Computed values

Task: estimate the r²SCAN, harmonic result for CaPrNiAlO6 (R3) (element: Ni).
Answer: root-mean-square displacement of Ni along one axis at 298 K by r2SCAN 0.049 Å